Calculated properties

Within DFT-PBEsol, CaSc4Ni5 [P4/mmm] is found to have an enthalpy of formation of -0.40 eV atom⁻¹.